First-principles data

intermetallic HfMnPd6 (No. 123), Li at the Pd position (Li(Pd)) (next to 4 Hf and 8 Pd), substitution level 1/24 / DFT (r2SCAN) / DOS within ~0.4 eV of EF 0.550 states/eV per atom / spin polarisation of the electronic states near the Fermi level 2.57 % / net spin magnetisation per cell 18.12 Bohr magnetons / highest spin moment of any atom 4.349 Bohr magnetons
Pb2Si5Ge3O18 (No. 6) / hybrid DFT (HSE06) / calculated energy band gap 4.68 eV
iron nickel germanide (FeNi6Ge) (No. 123), Co at the Fe position (Co(Fe)), substitution level 1/4 / r2SCAN+rVV10 (remark: doubtful: it includes the strain energy of another functional's geometry) / energy of substitution 0.67 eV
Sn2Ge2Si3 (No. 1), As at the Si position (As(Si)) (site 5 of 6), substitution level 1/12 / rev-vdW-DF2 (remark: doubtful: it includes the strain energy of another functional's geometry) / energy of substitution 0.18 eV